Computed values

amorphous SiO2 slab bearing 4.1 OH per square nanometer of surface, band of the C-C stretch of CH bonded to two C and Hf (the lower in wavenumber of 2 such; one mode per cell) at the reacting site after the step O-H* + O-Hf(C5H5)(NMe2)2* → (O)2Hf(C5H5)(NMe2)* + HNMe2 (earlier: HfCp(NMe2)3 binds at O-H and loses NMe2 as HNMe2), 1.5 nm² cell
functional: r²SCAN+rVV10
remark: not checked against measurements; one small patch, and a learned potential made the glass; the product may have lower forms
per-cell infrared absorption intensity for light polarized normal to the surface: 1.4 km/mol